bare Pnma-NiSi(010) (shortest cell edge along b), surface Ni atom (bonded to 4 Si, and to Cl of the adsorbate; 0.1 Å above the adsorbate-free surface's top heavy atom) beside reacted Si2Cl6 (split into Cl4Si2 (on Ni and Si) and 2 × Cl (on Si)), θ = 0.89 nm⁻² / RPBE ΔSCF on r2SCAN+rVV10 geometries (remark: its lab check passed, but had no case like this; the thin slab distorts; the surface is metastable, as it has a lower form; its calibration, in a metal, may not carry over; other products may be lower) / binding energy of the Ni 2p3/2 photoemission line (zero at the Fermi level, calibrated using one measured line): 852.79 eV